First-principles data

Hf<sub>2</sub>Ni<sub>4</sub>ZnGa intermetallic in P-31m; DFT-PBEsol; heat of formation -0.5 eV atom⁻¹